DFT results

[rev-vdW-DF2] hydroxylated monoclinic ZrO2(001) (bridging OH density 7.5 nm⁻²), band of the rock of CH3 bonded to Si (mixed with the antisymmetric Si-C stretch of CH3 bonded to Si; the 2nd highest in wavenumber of 3 such; 2 modes per cell) at the reacting site after the step O-H* + SiMe3(NMe2) → O-SiMe3* + HNMe2, cell covering 1.1 square nanometres (remark: not checked against measurements; the product may have lower forms): IR intensity per cell with the field normal to the surface = 3.4 km/mol